Simulation summary

## NbNiSi2 (niobium nickel silicide) [P4/nmm], neutral Si on the Nb site, calculated in a cell of 32 atoms
DFT (PBEsol) results
mean radial shift ⟨Δr⟩ of the defect's first neighbours (negative if inward): -0.012 Å
maximum change in position of a host atom: 0.057 Å

## Ba5V5O14 [P-3m1], Nb substituting for V (site 2 of 3), 1 in 5
DFT (r2SCAN) results
cell spin magnetic moment: 5 μ_B
largest on-site spin moment: 1.699 μ_B